Simulation summary

With B3LYP-D4/C-PCM with no outer waters, we obtain for [Cu(C2H4NO2)2]- (solvent: water) (distorted T-shaped, singlet, ligand bound by 2 amine N and 1 carboxyl O; ligand, in any protonation state: glycinate) a N–H bond length for the most positively charged H of 1.023 Å, a zero point energy E_ZP of 365.4 kJ mol⁻¹ and a number of atoms directly bonded to the copper atom of 3.
Calculations on the [Au(NH3)2]⁺ cation in water (linear singlet complex) with B3LYP-D4/C-PCM with no outer waters yield a N–H bond length for the most positively charged H of 1.025 Å, a zero point energy E_ZP of 204.3 kJ mol⁻¹, a harmonic frequency of the symmetric gold–ligand stretching mode of 488 cm-1 and a number of atoms directly bonded to the gold atom of 2.
Calculations on aqueous [Pb(NH3)5]²⁺ (roughly square pyramidal, singlet) with B3LYP-D4/C-PCM with no outer waters yield a N–H bond length for the most positively charged H of 1.023 Å, a zero point energy E_ZP of 483.6 kJ mol⁻¹ and a number of atoms directly bonded to the lead atom of 5.
With B3LYP-D4/C-PCM with no outer waters, we obtain for the aqueous species C2H5NO2 (singlet, protonated at amine N; ligand, in any protonation state: glycinate) a N–H bond length for the most positively charged H of 1.029 Å and a zero point energy E_ZP of 213.5 kJ mol⁻¹.
Calculations on the aqueous species Zn(NH3)4²⁺ (T-4 geometry, singlet spin state) with B3LYP-D4/C-PCM with no outer waters yield a N–H bond length for the most positively charged H of 1.024 Å, a zero point energy E_ZP of 400.6 kJ mol⁻¹, a harmonic frequency of the symmetric zinc–ligand stretching mode of 400 cm-1 and a number of atoms directly bonded to the zinc atom of 4.